Computed values

a free-standing (011) film of 4 cation layers cut from polar orthorhombic (Pca21) ZrO2 (polar axis c, 1×2 cell, with 1 × (O²⁻ added on the positive face and O²⁻ taken off on the negative face) per 76 Å² cell, faces named by its polarization as cut) was studied in r2SCAN+rVV10 (remark: not checked against measurements), where its parent bulk phase energy with the monoclinic (P21/c) bulk set to zero equals 34.8 meV per cation.
Within r2SCAN on r2SCAN+rVV10 geometries, a substrate-free HfO2 film with a thickness of 8 cation layers, cut parallel to the (111) plane of the polar Pca21 crystal (polar axis c, with 4 H2O taken up on each face per 45 Å² cell) (remark: not checked against measurements) is found to have a parent bulk phase energy with the monoclinic (P21/c) bulk set to zero of 61.7 meV per cation.
Within r2SCAN+rVV10, a free-standing (001) film of 4 cation layers cut from tetragonal (P42/nmc) Hf0.5Zr0.5O2 (indexed on a 3.6 × 3.6 × 5.2 Å cell, Hf and Zr in alternate planes, with 2 H2O taken up on each face per 26 Å² cell) (remark: not checked against measurements) is found to have a parent bulk phase energy with the monoclinic (P21/c) bulk set to zero of 94.5 meV per cation.